With r2SCAN ΔSCF on r2SCAN+rVV10 geometries, we obtain for a C atom (bonded to O and Co, and to Ni of the surface) of intact adsorbed CoCp(CO)2 on pristine (010) facet of Pnma NiSi (smallest lattice constant b) (coverage 0.89 × 10¹⁴ cm⁻²) (remark: not checked against measurements; the thin slab distorts; the surface is metastable, as it has a lower form; partly dissociated, with a bond stretched by over 18%; a bond of the surface opens) a C 1s binding energy plus the adsorbate-free surface's work function, minus the 1s binding energy of C bonded to O and Co in gas-phase CoCp(CO)2 of -2.27 eV, an initial-state part of the C 1s shift (relative to C bonded to O and Co in gaseous CoCp(CO)2, after adding the adsorbate-free surface's work function) of 0.65 eV and a final-state (screening) part of the C 1s shift (relative to C bonded to O and Co in gaseous CoCp(CO)2, after adding the adsorbate-free surface's work function) of -2.92 eV.
Calculations on an isolated neutral B–Sn atom pair (energetically most favorable electronic state identified) with scalar-relativistic r2SCAN yield an energy separation of the two lowest-lying electronic configurations found at an internuclear distance of 1.3 Å of 0.83 eV, an energy separation of the two lowest-lying electronic configurations found at an internuclear distance of 1.5 Å of 0.99 eV, an energy separation of the two lowest-lying electronic configurations found at an internuclear distance of 1.6 Å of 0.43 eV, an energy separation of the two lowest-lying electronic configurations found at an internuclear distance of 1.8 Å of 0.35 eV and an energy separation of the two lowest-lying electronic configurations found at an internuclear distance of 2 Å of 0.85 eV.
Calculations on the Cu_C defect in diamond (C) (neutral defect with 3 unpaired electrons) with HSE06 (remark: from a small supercell, whose images affect the defect strongly) yield a separation between the copper atom and each of its 4 nearest carbon atoms of 1.78 angstrom and a longitudinal force constant ΦL(Cu–C) for the 4 C atoms nearest to Cu of 20.6 eV/Å².
With PBEsol, we obtain for interfacial S in the Rh(111)/Ti-TiN(111) coincidence interface (Ti-terminated TiN) (one impurity atom per 1.00 nm², near-coincidence match of 16:13 surface cells, in-plane rotation 13.9°, misfit accommodated by straining TiN -0.4% and -0.4%) (remark: not checked against measurements; an idealized interface, with no sites tried inside the TiN) a ΔE_seg for the most stable segregation site, bulk Rh substitutional reference (negative = attractive) of -0.85 eV.
Calculations on the Si-terminated ZrSi2(021) surface with one Si atom at 5.3 Å depth replaced by N (axes c < a < b) with BEEF-vdW on rescaled rev-vdW-DF2 geometries (remark: the same calculation in rev-vdW-DF2 missed its lab check on pure metals) yield a substitution energy of N for Si (N referenced to gas-phase NH3 minus 3/2 H2, Si to solid Si) of 3.03 eV.
With rev-vdW-DF2, we obtain for dissociation of adsorbed CH2CHC into CHCHC* and H* on Si-terminated C54 TiSi2(111) (remark: not checked against measurements) a ΔrE for separately adsorbed species of 0.00 eV.
With r2SCAN+rVV10, we obtain for polar orthorhombic Pca2₁ HfO2 with Al on an Hf site paired with a vacant O site at the 180° domain wall on (100) (tetragonal order retained and polar layers in registry across the DW, defect charge +1, sites (0, 0, 0) and (0.25, -0.25, -0.25) of the nonpolar reference cell, O site coordination 3, 1 pair/51 Å² of DW, DW propagation by intra-tetrahedral O displacement) (remark: not checked against measurements; depends on the cell's width) an intrinsic domain-wall motion barrier (no defect) for the same wall area of 0.308 eV.
Calculations on the reaction SiH2Cl2(g) → SiHCl2* + H* (dissociative adsorption) at the two atoms of one dimer (bare Si and bare Si) on clean Si(001)-2x1, one subsurface Sb just under the site (cell cross-section 2.36 nm² parallel to the surface) with r2SCAN+rVV10 yield a ZPE shift of the forward reaction barrier, from the adsorbed state of -0.01 eV, a zero-point vibrational contribution to the energy of the activated complex, relative to the separated reactants of -0.01 eV, a ΔE_ZPE of adsorption, prior to reaction of 0.00 eV and a ΔE_ZPE of the product state, referenced to the separated reactants of 0.02 eV.
With optB88-vdW//rev-vdW-DF2, we obtain for SiCl(CH3)3(a) → Si(CH3)3(a) + Cl(a) on the Co(0001) facet (remark: not checked against measurements) a ΔrE for separately adsorbed species of -0.69 eV.
With ωB97X-D3(BJ), we obtain for gaseous MoFCl2 (name: dichlorofluoromolybdenum) a r(Mo-F) of 1.846 angstrom, a Mo–Cl distance (center to ligand) of 2.243 angstrom, a Cl–Mo–Cl interatomic angle of 119 ° and a θ(Cl–Mo–F) of 121 °.
Calculations on RuO4 adsorbed on a full inhibitor layer of butylamine (bound by BuNH2 → C4H10N* + ½ H2; 2.5 per nm²), less one molecule per cell, on clean Ru(0001) surface (cell footprint 1.57 nm²) with optB88-vdW//r2SCAN+rVV10 (remark: not checked against measurements; a better pose may have been missed; the adsorbed precursor has a lower state, perhaps behind a barrier) yield a ΔE_ads for the molecularly adsorbed state (negative = stable) of -4.36 eV.
With r2SCAN+rVV10, we obtain for the reaction O-[C5H13O2Si]* + Hf(OtBu)4 → O-Hf(OtBu)3* + [C5H13O2Si]OtBu (Hf(OtBu)4 = tetrakis(tert-butoxo)hafnium) at a full inhibitor layer of trimethoxy(propyl)silane (bound by Si(nPr)(OMe)3 + H* → SiC5H13O2* + CH4O; 2.8 per nm²), less one molecule per cell, on amorphous SiO2 with 4.1 OH/nm² (cell footprint 1.45 nm²) (remark: not checked against measurements; an unconfirmed saddle; crowded by its periodic images; one patch of a glass that a learned potential made; the slab has a lower form) a surface reaction barrier starting from the adsorbed state of 2.29 eV.
Calculations on the reaction MoHOBr2* + H2 → MoH2Br2(OH)* on Si(100)-(2×1), with one H on each dimer atom, carrying the product of MoO2Br2 → MoOBr2(H)* + O* (with what it took from the surface in brackets) (10 Pa gas pressure, 1.18 nm² cell) with transition-state theory on r2SCAN+rVV10 (remark: not checked against measurements; a higher saddle may lie on the way; with estimated vibrations) yield a lg(A/s⁻¹) for the forward reaction of the adsorbed reactant, T = 250 °C of 9.7 and a log10(k/s⁻¹) from the adsorbed state at 250 °C of -3.7.
With ωB97M-V//ωB97X-D3(BJ), we obtain for gaseous NbFCl⁺ (triplet, cation of: chlorofluoroniobium) (remark: the singlet is spin-contaminated, so the true gap is probably about twice this) a triplet-to-singlet electronic energy change of 0.34 eV.
With r2SCAN+rVV10, we obtain for layered hexagonal AlN doped with 2.08 cat% B, held flat (zero pressure, one Al47BN48 SQS) an average Bader charge of Al of 2.53 e, an average Bader charge of B of 2.22 e and an average Bader charge of N of -2.52 e.
With RPBE, we obtain for the Be_W defect in bcc W (remark: the same calculation in PBEsol missed its lab check) an elastic dipole P, with Pij = P δij (positive for expansion of the host) of -8.6 eV.
With r2SCAN-D4/SMD//B3LYP-D4, we obtain for the aqueous cleavage of the Si-N bond of Si(NHSiH3)(NH2)2-NHSiH3 (a cluster model of silicon nitride) by acid hydrolysis with H3O⁺ (3 further explicit waters, etchant at 1 mol/L, associative path) (remark: this method missed its lab check) a Gibbs free energy of the reactant complex relative to the separated reactants at 25 °C of -15.7 kJ mol⁻¹, a ΔG‡(TS1) vs. separated reactants (Si–O formation, 25 °C) of 2.8 kJ mol⁻¹, a ΔG of the first intermediate (adduct) vs. separated reactants at 25 °C of -12.8 kJ mol⁻¹, a ΔG(separated reactants → TS2) at 25 °C with 3 H transfers in TS2 of -6.8 kJ mol⁻¹, a Gibbs free energy of the second intermediate (adduct) relative to the separated reactants at 25 °C of -62.5 kJ mol⁻¹ and a free energy of adduct intermediate IM3 with respect to the isolated reactants at 25 °C of -5.8 kJ mol⁻¹.
Calculations on the Ag_C defect in 3C-SiC (N_defect = 1e20 cm^-3, charge state +3, free-carrier scattering omitted) with HSE06 (partly with r2SCAN force constants) + T-matrix and Boltzmann transport (remark: the same calculation in r2SCAN missed its lab check on dopants that give free carriers; the defect's scattering is probably a little low; from a small supercell, whose images affect the defect strongly) yield a lattice thermal conductivity at 300 K with a boundary scattering length of 20 nm of 29.6 W/m-K, a lattice thermal conductivity at 300 K with a boundary scattering length of 100 nm of 65.9 W/m-K and a lattice thermal conductivity at 300 K with a boundary scattering length of 1000 nm of 118 W/m-K.
Calculations on the gas-phase reaction MoF5(NiPr2) → MoF5 + NiPr2 with CCSD(T)//PBE0-D3(BJ) (remark: not checked against measurements) yield a bond-breaking enthalpy at 298 K of 218.9 kJ mol⁻¹.
With DD-RSH-CAM, we obtain for the O_Se defect in As2Se3 (space group C2/m) (4i Wyckoff site, 3 As neighbours, mean distance 2.64 Å) a nearest-neighbor O-As distance (charge state 0) of 1.67 angstrom, a displacement of O from the lattice site in charge state 0 of 0.71 angstrom, a nearest-neighbor O-As distance (charge state -2) of 1.66 angstrom and a displacement of O from the lattice site in charge state -2 of 0.69 angstrom.
With rev-vdW-DF2, we obtain for AlCpCl adsorbed on Al/Sc-terminated Al3Sc(111) (remark: some starts fell apart, so it may be short-lived) an adsorbate net charge from Bader charge analysis of -0.67 e, a Δφ on adsorption at 1.16 nm² per adsorbate of -0.20 eV and a highest harmonic vibrational frequency of the adsorbate of 3138 cm⁻¹.
With harmonic transition-state theory on rev-vdW-DF2, we obtain for cyclo[CCCHCHCH]* → cyclo[CCCCHCH]* + H* on the Al-terminated (100) surface of RuAl (remark: this method missed its lab check on barriers) a log10 k_fwd (s⁻¹) at 200 °C of -8.5, a log10 k_fwd (s⁻¹) at 300 °C of -4.7, a log10 k_fwd (s⁻¹) at 400 °C of -1.9 and a log10(k_rev/s⁻¹) at 300 °C, per site at unit coverages of 5.8.
With r2SCAN+rVV10//rev-vdW-DF2, we obtain for NH-covered Al/Rh-terminated RhAl(110) (1.01 nm² of surface per periodic cell) (remark: not checked against measurements; the surface itself rearranges; may be far too high, as forms that rebuild the surface were set aside) an average formation energy per adsorbate at a coverage of 13.8 nm⁻², relative to gas-phase NH3 and H2 of 0.45 eV.
Calculations on HF on clean ZrN(100) (coverage 0.73 per nm², reacted: split into F (on Zr) and H (on Zr), 1 F-H bond opened) with r2SCAN+rVV10 (remark: the program warned about an electronic state) yield a shortest adsorbate–surface F–Zr distance of 1.96 angstrom and a shortest adsorbate–surface H–Zr distance of 1.93 angstrom.
Calculations on a free-standing (100) film of 4 cation layers cut from rock salt (Fm-3m) MgO (bare) with PBEsol in Quantum ESPRESSO on r2SCAN+rVV10 geometries (remark: not checked against measurements) yield a surface energy σ (mean of both faces) of 1.0 J/m^2.
Calculations on interstitial C at the metastable form of the coincidence interface of Si-terminated NiSi2(111) with O-terminated α-quartz SiO2(0001) (one solute atom per 0.88 nm², matched at 7:4 surface cells, rotated by 19.1°, SiO2 strained by 2.4% and 2.4%) with PBEsol (remark: not checked against measurements; an idealized interface, with no sites tried inside the SiO2; the partner has distorted; the clean interface may be only metastable) yield a most negative segregation energy from an interstitial site in bulk NiSi2 (negative if segregation is favoured) of -2.34 eV.
With PW6B95-D3(BJ)//ωB97X-D3(BJ), we obtain for the metathesis reaction MoO2Br2 + Si2H6 → MoH(O)2Br + SiH3SiH2Br in the gas phase (remark: not checked against measurements) an enthalpy of reaction at 298 K of 52.2 kJ mol⁻¹.
With ωB97M-V//ωB97X-D3(BJ), we obtain for the addition CrO2Cl2(g) + NH3(g) → CrO(NH2)(OH)Cl2(g) an Eckart tunneling correction factor for the highest transition state at 100 °C of 2.2, an Eckart tunneling correction factor for the highest transition state at 200 °C of 1.6, an Eckart tunneling correction factor for the highest transition state at 300 °C of 1.4 and an Eckart tunneling correction factor for the highest transition state at 400 °C of 1.3.
Calculations on CHNC* dissociation into CH* and CN* on Ni(111) with harmonic transition-state theory on r2SCAN+rVV10//rev-vdW-DF2 (remark: the same calculation in rev-vdW-DF2 missed its lab check on barriers) yield a log10 k_fwd (s⁻¹) at 200 °C of 9.3, a log10 k_fwd (s⁻¹) at 300 °C of 10.1, a log10 k_fwd (s⁻¹) at 400 °C of 10.6 and a log10(k_rev/s⁻¹) at 300 °C, per site at unit coverages of 1.8.
Calculations on an In atom (bonded to 4 O; 2.66 Å from the defect) at interstitial H (charge +1; as a hydroxyl; nearest metals Ga at 2.4 Å, In at 2.7 Å, Ga at 2.8 Å, Zn at 2.9 Å and In at 3.5 Å) in amorphous InGaZnO4 of low density (5.53 g/cm³) with r2SCAN (remark: not checked against measurements; a learned potential made the glass; without the cell's charged background, about 0.2 eV higher per unit of positive charge; with the core hole its sign may differ) yield an In 1s binding energy shift without final-state effects, relative to the In average in the defect-free film of 0.60 eV and a defect-induced initial-state shift in the In 1s binding energy of the same atom of 0.35 eV.
Calculations on an O atom (bonded to 2 In and 2 Ga; 3.69 Å from the defect) at an O vacancy (charge 0; the missing O was bonded to 3 In and 1 Zn; nearest metals In at 1.7 Å, In at 2.1 Å, Zn at 2.3 Å, In at 2.4 Å and Zn at 3.3 Å) in amorphous indium gallium zinc oxide with an atomic ratio of In:Ga:Zn = 4:1:1 with LAK on r2SCAN geometries (remark: such values missed their lab check; a learned potential made the glass; it may ionize in a larger cell) yield an oxygen-17 quadrupolar coupling C_Q of 3.67 MHz.
Calculations on substitutional Sb on the Ge site at the 30° Shockley partial dislocation in Ge (space group Fd-3m) (Burgers vector 1/6⟨112⟩, line along ⟨110⟩, glide plane (111), core structure: glide set, with its core atoms paired along the line, one defect per 16.1 Å of line) with dielectric-dependent r2SCAN hybrid on r2SCAN geometries (remark: the same calculation in r2SCAN missed its lab check in Si; an electronic state is unsure) yield a dislocation binding energy of the defect with charge +1, positive if attractive of 0.19 eV.